DFT results

| formula | space group | system | functional | remark | substitution energy [eV] |
|---|---|---|---|---|---|
| orthorhombic Ag13In3 | Amm2 | Sn substituting for In (Sn_In) (next to 11 Ag and 1 In), 1 of 6 replaced | r²SCAN | - | 0.38 |
| trigonal Hf2NbC3 | P-3m1 | Zr substituting for Nb (Zr_Nb), 1 of 4 replaced | MACE-MPA-0 (machine-learned potential) | - | -0.52 |
| trigonal Ge2As2Te5 | P-3m1 | In substituting for Te (In_Te) (next to 3 As), 1 of 20 replaced | PET-OMAD-S (machine-learned potential) | doubtful: it includes the strain energy of another functional's geometry | 0.17 |
| SnGe7Se3Te5 | Pm | S substituting for Te (site 2 of 5), 1 in 10 | SG4 | doubtful: it includes the strain energy of another functional's geometry | -0.23 |
| ilmenite-type zinc metastannate | R-3 | Cu substituting for Sn (Cu_Sn), 1 of 8 replaced | r2SCAN+rVV10 | - | 5.21 |
| tetragonal AgAlGeSe4 | I-4 | As substituting for Se (As_Se), 1 of 20 replaced | MACE-MPA-0 (machine-learned potential) | - | 1.29 |
| zinc-blende mercury selenide | - | Ti substituting for Hg (Ti_Hg), 1 of 16 replaced | HSE | doubtful: it includes the strain energy of another functional's geometry | -1.48 |
| gallium nitride | - | Te substituting for Ga (Te_Ga), 1 of 18 replaced | optB86b-vdW | doubtful: it includes the strain energy of another functional's geometry | 6.35 |
| trigonal ordered Cd0.5Hg0.125Zn0.375Se | P3m1 | S substituting for Se (S_Se) (site 4 of 8), 1 of 24 replaced | PET-OMat-S+D3(BJ) (machine-learned potential) | - | -0.36 |
| tetragonal SrTiO3 | I4/mcm | As substituting for O (6-fold site), 1 in 24 | HSE | doubtful: it includes the strain energy of another functional's geometry | 9.16 |
| rhombohedral ordered In0.5Ga0.5Se | R3m | Al substituting for Ga (Al_Ga) (site 1 of 2), 1 of 8 replaced | rev-vdW-DF2 | - | -0.39 |
| tetragonal Sc4Ge2Sb | I-42d | As substituting for Sb (As_Sb), 1 of 4 replaced | GGA-PBEsol | - | -0.77 |
| monoclinic La2Ti2SiO9 | C2/m | Mn substituting for Ti (Mn_Ti) (site 1 of 2), 1 of 4 replaced | HSE | - | 4.50 |
| monoclinic ordered In0.5Al0.5P0.25Sb0.75 | Pm | Ge substituting for Sb (Ge_Sb) (site 1 of 3), 1 of 12 replaced | mBEEF | doubtful: it includes the strain energy of another functional's geometry | 0.50 |
| monoclinic ordered In0.5Ga0.5Se0.875Te0.125 | Pm | Zn substituting for In (Zn_In) (site 1 of 4), 1 of 8 replaced | rVV10 | - | 0.28 |
| Zn2SnGeAs4 | I-4 | Pb substituting for Sn, 1 in 5 | GGA-PBEsol | - | 0.68 |
| tetragonal BaPt2Cd4 | P42/mnm | Li substituting for Cd (Li_Cd), 1 of 16 replaced | GGA-PBEsol | - | -0.09 |
| orthorhombic Hf2PdZnGe2 | Pmc21 | Au substituting for Zn (Au_Zn), 1 of 4 replaced | HSE | - | -0.32 |
| ScGaAl | P-6m2 | Ta substituting for Sc, 1 in 12 | GGA-PBEsol | doubtful | 1.68 |
| trigonal Hg2ZnSe3 | P3m1 | I substituting for Se (I_Se) (next to 4 Hg), 1 of 12 replaced | r²SCAN | doubtful | 0.44 |
| Ga6PAs3Sb2 | C2 | In substituting for Ga (next to 2 As, 1 P and 1 Sb), 1 in 24 | SevenNet-l3i5 (machine-learned potential) | - | 0.17 |
| NbMoS3Se | P1 | Cl substituting for Se, 1 in 6 | rVV10 | - | -1.22 |
| orthorhombic Rb2CdFCl3 | Immm | Na substituting for Rb (Na_Rb), 1 of 10 replaced | optB88-vdW | doubtful: it includes the strain energy of another functional's geometry | 0.85 |
| hexagonal MnWN2 | P63/mmc | Sb substituting for W (Sb_W), 1 of 8 replaced | GGA-PBEsol | doubtful | 5.79 |
| orthorhombic La2Rh4AgAs3 | C222 | Pd substituting for Rh (Pd_Rh) (site 2 of 3), 1 of 12 replaced | r²SCAN | - | 0.38 |
| tetragonal Nb3Si2 | P4/mbm | Mn substituting for Si (Mn_Si), 1 of 12 replaced | r2SCAN+rVV10 | - | 1.64 |
| cubic zinc peroxide | - | Li substituting for Zn (Li_Zn), 1 of 16 replaced | MACE-MPA-0 (machine-learned potential) | - | -0.62 |
| trigonal GaAl2AsSb2 | P3m1 | Zn substituting for Al (Zn_Al) (site 1 of 4), 1 of 16 replaced | PET-OMat-S (machine-learned potential) | - | 0.52 |
| hexagonal Nb3S4 | P63/m | Li substituting for Nb (Li_Nb), 1 of 12 replaced | r2SCAN+rVV10 | - | 0.39 |
| triclinic Mg2In4Ga | P1 | Zn substituting for In (Zn_In) (site 8 of 8), 1 of 16 replaced | GGA-PBEsol | - | 0.28 |
| Ta2CrC3 | P-3m1 | Cu substituting for Cr, 1 in 8 | r2SCAN+rVV10 | doubtful: it includes the strain energy of another functional's geometry | 3.28 |
| hexagonal Nb2CSi | P63/mmc | Hf substituting for Nb (Hf_Nb), 1 of 16 replaced | r2SCAN+SOC | - | -0.37 |